Formula & Method & Remark & Reaction energy (each species adsorbed separately) [eV] \\
\hline
the reaction CH3CH2CH2* → CH3CHCH2* + H* on Rh(100) & optB88-vdW//rev-vdW-DF2 & not checked against measurements & -0.46 \\
conversion of adsorbed Ir(CH2CHCH2)(CO)3 and adsorbed hydrogen into adsorbed Ir(CO)3 and adsorbed CH3CHCH2 on Ir(100) & rev-vdW-DF2 & this method puts whole depositions too far uphill & 0.06 \\
the reaction CH3O* → CH3* + O* on Al-terminated NiAl(100) & rev-vdW-DF2 & not checked against measurements & -1.23 \\